Calculated properties

[GGA-PBEsol] beta-Si3N4 in P6_3/m, Au interstitial (Au_i), defect charge of +1: on-site spring constant k_min of gold in the most compliant direction = 2.3 eV/Å², on-site force constant of Au along the intermediate principal axis = 9.1 eV/Å², on-site spring constant k_max of gold in the direction of greatest stiffness = 9.1 eV/Å²